First-principles data

Pd-Ag compound PdAg5 in Cmmm, No. 65 / r²SCAN / DOS within ~0.2 eV of EF 0.244 states/eV per atom
Ti3Cr2C2N3 in I4mm, No. 107 / r²SCAN / DOS within ~0.2 eV of EF 0.245 states/eV per atom / spin polarization ratio near the Fermi energy 16.85 % / maximum spin magnetic moment on a single atom 2.783 μ_B